Simulation summary

Calculations on PbGe7 (I-42m) with r²SCAN yield a near-Fermi-level density of states (DOS, window half-width ≈ 0.2 eV) of 0.019 states/eV per atom.
Calculations on Be2CdZn2S5 (R3m, No. 160) (+3% biaxial strain in the (11-20) plane) with r2SCAN+D4 yield a strain-induced change in total energy of 15.93 meV atom⁻¹ and a mean in-plane stress (negative in compression) of 4.503 GPa.
With PET-OMat-S (machine-learned potential), we obtain for FeIr5 (Cmmm, No. 65) a polycrystalline shear modulus in the Voigt-Reuss-Hill approximation of 184.8 GPa, a Hill-averaged Young's modulus of 422.6 GPa, a νH of 0.143, a longitudinal sound velocity vl (polycrystalline) of 4.711 km s⁻¹, a vt (polycrystal) of 3.040 km s⁻¹ and a θD from elastic constants of 411.5 K.
With GGA-PBEsol, we obtain for ZrHf3N4 (I4/mmm, No. 139) (on the lattice of ZrTi3N4) a near-Fermi-level density of states (DOS, window half-width ≈ 0.2 eV) of 0.254 states/eV per atom.